## ZrTiGeSi3 in C2, (100) surface, 6.6 Å film
DFT-PBE results
mean density of states in a window of roughly ±0.2 eV centred on E_F: 0.593 states/eV per atom

## ordered Sc0.5In0.5N(110) in No. 123, 6.8 Å thick film
DFT (LDA) results
computed energy gap: 0.00 eV